Ge1 Ni1 Pd1 Si1, (010) slab, thickness ≈ 12 Å, indices referred to the ordered cell, Pt substituted for the outermost Ge
functional: PBE
E$_{vac}$ − E$_F$: 4.94 eV

monoclinic Ni4 V1 Zr1 (C2/m, monoclinic), (100) surface plane, 3.9 Å thin film
functional: LDA
E$_{vac}$ − E$_F$: 5.02 eV